DFT results

Q: What does DFT (r2SCAN) give for La8CoNiPt2 in P2/m?
A: The states at Fermi level with spin-orbit coupling is 0.75 per eV per atom and the cohesive energy with spin-orbit coupling is 4.62 eV/atom.